formula & space group & system & theory & remark & result \\
\hline
HfB2 & P6/mmm & F trapped at a vacancy of B, F next to 3 Hf and 4 B & r2SCAN+rVV10 on rescaled r2SCAN geometries & not checked against measurements & ZPE-uncorrected E$_{bind}$(F_i–vacancy) with attraction taken as positive 3.25 eV; vacancy trap binding energy for the fluorine interstitial (attraction positive, r2SCAN ZPVE included) 3.26 eV \\
NbB2 & P6/mmm & F trapped at a vacancy of B, F next to 1 B & DFT-r2SCAN & not checked against measurements; the real crystal is probably full of vacancies, unlike this ideal one & ZPE-uncorrected E$_{bind}$(F_i–vacancy) with attraction taken as positive 2.23 eV; ZPE-corrected binding energy of interstitial fluorine to the vacancy (positive for attraction) 2.24 eV \\
Ta$_{5}$N$_{6}$ & P6$_{3}$/mcm, hexagonal & V_N–F complex, F with 4 Ta and 4 N neighbors & r2SCAN+rVV10 on rescaled r2SCAN geometries & not checked against measurements; the real crystal is probably full of vacancies, unlike this ideal one & ZPE-uncorrected E$_{bind}$(F_i–vacancy) with attraction taken as positive 2.71 eV; vacancy trap binding energy for the fluorine interstitial (attraction positive, r2SCAN ZPVE included) 2.73 eV \\
AlTi$_{2}$N & P6$_{3}$/mmc, hexagonal & V_Ti–F complex, F with 1 Al and 2 Ti neighbors & PBEsol on rescaled r2SCAN geometries & not checked against measurements & ZPE-uncorrected E$_{bind}$(F_i–vacancy) with attraction taken as positive 0.92 eV; vacancy trap binding energy for the fluorine interstitial (attraction positive, r2SCAN ZPVE included) 0.90 eV \\